DFT results

Pt (100) on a NdSF (001) substrate by r²SCAN+rVV10 => closest atomic contact across the interface 2.39 Å, interfacial dipole 0.95 eV
CaS (100) on a MgF₂ (100) substrate by r²SCAN+rVV10 => work of separation 0.40 J/m^2, closest atomic contact across the interface 2.26 Å, interfacial dipole -0.97 eV
amorphous La0.8Y0.2O1.29N0.14 on GaN by DFT (r2SCAN) (remark: a learned potential made the glass) => insulator density 5.742 g/cc, optical permittivity of the dielectric 4.535
Co₂B (101) on a NdCd (110) substrate by r²SCAN+rVV10 => work of separation 3.15 J/m^2, closest atomic contact across the interface 2.44 Å, ΔΦ (film relative to the substrate) 1.12 eV
crystalline V3Ir on amorphous ZrO2 with 2 O/nm² between them by DFT (r2SCAN) (remark: a learned potential made the glass) => work function of the separated electrode 4.814 eV, rigid work of separation 3.647 J/m^2
CuAu (101)/TeO₂ (100) interface by r²SCAN+rVV10 with HSE06 band edges => n-type barrier height 1.95 eV
Rh(111) on HfO2(101) (tetragonal zirconia structure) by r²SCAN+rVV10 => film–substrate separation 2.02 Å
VGe₂/GaSb (110) metal-semiconductor junction by r²SCAN with HSE06 band edges (remark: this method failed its lab check) => n-type barrier height 0.34 eV, p-type barrier height 0.20 eV